First-principles data

At the r²SCAN level, the (02-21) surface of ZrFe6Ge4 (space group R-3m) shows a surface formation energy of 1.52 J m-2.
At the r²SCAN+U+rVV10 level, monoclinic MnFe2Cl8 (space group C2/m) (remark: with a line 85% as strong at 220 cm⁻¹) shows a frequency of the most intense IR-active mode of 365 cm^-1.
According to r²SCAN, tetragonal ZrIn (space group P4/mmm) has a room-temperature resistivity of 14.9 micro-ohm cm.
According to G0W0@r²SCAN (with r²SCAN's spin-orbit coupling added), monoclinic Sc2InS4 (space group C2/m) has a calculated G0W0+SOC direct band gap of 1.77 eV and a calculated G₀W₀+SOC gap difference E_g(direct) − E_g(fundamental) of 0.00 eV.
According to r²SCAN, orthorhombic NdFeO3 (neodymium ferrite) (space group Pnma) has a r2SCAN BTE mean free path Λ_50 at 50% thermal conductivity accumulation at 300 K of 45.7 nm and a relative weight of four-phonon processes in the scattering of heat-conducting phonons at 300 K (r2SCAN Boltzmann transport) of 6.5 %.
At the r²SCAN level, Y2AsTe (space group R-3m) shows a photon-energy span of the hyperbolic band of 0.40 eV, a CIELAB chroma C*_ab of 7, a perceptual lightness L* of 57, a CIELAB red–green component of -1, a b* color value (+ yellow, − blue) of -7 and a lowest plasma energy ħω_p over all polarisations of 3.07 eV.
At the linear response in r²SCAN level, cubic Pt7Sb (space group Fm-3m) shows an electron-phonon coupling strength of 0.68.
At the r²SCAN level, the (112) surface of monoclinic Rh5Pt2 (space group C2/m) shows a surface formation energy of 2.08 J m-2.
At the r²SCAN level, NdZnSbO (space group P4/nmm) shows a largest eigenvalue of κ_lat (r2SCAN, phonon BTE, T = 300 K) of 4.13 W m⁻¹ K⁻¹.
At the AMSET without the carriers' screening of phonons (r²SCAN's bands fitted to HSE06's, with spin-orbit coupling) level, tetragonal CuBe2GaSe4 (space group I-42m) shows a p-type carrier mobility at 600 K computed with AMSET of 29 cm²/Vs, a maximum p-type power factor at 600 K from AMSET of 14.9 μW/(cm K²), a thermoelectric power from AMSET for 10¹⁹ holes/cm³ at 600 K of 388 μV K⁻¹, a maximum p-type thermoelectric figure of merit at 600 K (assumed κ_L) of 0.54, an AMSET hole mobility along the second-best axis at 600 K of 30 cm²/Vs and an inverse hole lifetime due to polar phonons in the impurity-free crystal at 600 K of 82.3 per ps.
According to r²SCAN, the (111) surface of monoclinic SrLaMgTaO6 (space group P21) has a surface formation energy of 1.38 J m-2.
According to r²SCAN, tetragonal Ti5Zn2Al (space group P4/mmm) has a shear modulus G of 62 GPa and a Young's modulus of 158 GPa.
According to r²SCAN, Mg2HgZnS4 (space group I-42m) has an ε_elec from r2SCAN of 5.08.
According to r²SCAN, the (010) surface of orthorhombic CaCu2O2 (space group Pnma) has a surface formation energy of 0.84 J m-2.
At the r²SCANh, of the electrons alone, at long wavelengths level, LiAlTe2 (space group I-42d) shows a refractive index anisotropy (Δn) of 0.052 and an index of refraction of 2.324.
At the r²SCAN level, the (111) surface of Nb3Ga2 (space group P4/mbm) shows a surface formation energy of 2.41 J m-2.
According to a thermal average over PBEsol's bands (fitted to HSE06's, with spin-orbit coupling), orthorhombic Sr3CaS4 (space group Cmmm) has a hole transport effective mass m*_σ from HSE06 bands of 0.941 mₑ.
According to r²SCAN's bands fitted to HSE06's (with spin-orbit coupling), Na2ZnS2 (space group Ibam) has a HSE06+SOC band gap of the bands used of 3.48 eV.
According to r²SCAN, the (110) surface of orthorhombic CdAl4As4Se (space group Imm2) has a surface formation energy of 0.89 J m-2.
At the r²SCAN level, the (107) surface of tetragonal Re3Ni4 (space group I4/mmm) (non-spin-polarized) shows a workfunction of 5.26 eV.
At the Boltzmann equation in r²SCAN+U, with La's mass set to 40 level, La2MgNiO6 (space group R-3) (temperature: 300, mass of: La, mass: 40.0) shows a κ_C/(κ_P + κ_C) at T = 300 K (phonon BTE, r2SCAN+U, mass substitution on one element) of 13.28 %, a relative contribution of four-phonon processes to the scattering of heat-carrying modes at 300 K, from the r²SCAN+U Boltzmann transport equation with the atomic mass of one element modified of 20.6 %, a Λ_50 at 300 K (phonon BTE, r2SCAN+U, mass of one element changed) of 3.8 nm, an a-axis phonon thermal conductivity κ_ph at T = 300 K (Boltzmann transport, r2SCAN with Hubbard U, one element's mass artificially changed) of 3.77 W m⁻¹ K⁻¹, a κ_ph along b (300 K, Peierls–Boltzmann equation, r²SCAN+U, mass substitution on one element) of 3.77 W m⁻¹ K⁻¹ and a r²SCAN+U Boltzmann transport lattice thermal conductivity κ_lat along c at 300 K with one element assigned a different mass of 4.55 W m⁻¹ K⁻¹.
According to MPB, on r²SCAN with the gap of HSE06, tetragonal Al2CTe (space group I-42d) has a minimum waveguide pitch (two guides, λ = 1550 nm) of 1270 nm.
At the r²SCAN level, the (11-21) surface of Ta2Ni3Si Laves phase shows a surface formation energy of 2.78 J m-2.
According to HSE, orthorhombic Sr3InP3 (space group Pnma) has an E_form of -1.07 eV per atom.
At the a calculation of effective masses (r²SCAN on HSE06's structure, without spin-orbit coupling) level, ZrGeO4 (space group I41/a) shows an absolute CBM offset between spin channels of 0.00 eV, an energy separation to the next conduction band at the CBM of 0.52 eV, a minimum splitting between the top two valence bands near the VBM of 0.00 eV, an effective hole mass m_h* along the direction of smallest mass of 2.35 mₑ, a m_h* along the heaviest direction of 24.54 mₑ and a magnitude of the exchange splitting of the valence band edge of 0.00 eV.
According to r²SCAN+U, Ca6Fe7V3O24 (space group I-43d) has a shear modulus G of 60 GPa and a Young's modulus of 155 GPa.
According to HSE06 with spin-orbit coupling, tetragonal SnO2 (tin(IV) oxide) (space group I-42d) has a conduction-band density of states mass m_d* on the n-type side of 0.50 mₑ and a calculated offset of the lowest direct gap above the band gap of 0.00 eV.
According to r²SCAN, tetragonal Zr3TaN2 (space group P4/nmm) has a second-highest principal plasma energy divided by the highest of 1, a planar-surface α_s of 40 %, a daylight transmittance at a film thickness of 10 nm of 31 %, a plasmonic figure of merit −ε′/ε″ at 633 nm of 0.31, a reflectivity R(λ = 633 nm) of 56 % and a reflectance difference between polarizations at 633 nm of 2 points.
At the r²SCAN+U level, triclinic CuZnW2O8 (space group P1) shows a magnetic moment of 0.00 Bohr magnetons per atom.
According to r²SCAN, cubic Zn3MnSe4 (space group P-43m) has a magnetic moment of 0.00 Bohr magnetons per atom.
At the HSE level, hexagonal LuZn3As3 (space group P63/mmc) shows a calculated energy band gap of 0.82 eV.
According to anisotropic Eliashberg theory in PBEsol, Ge2Se3 (space group P-3m1) has an anisotropic Eliashberg T_c of 3.6 K.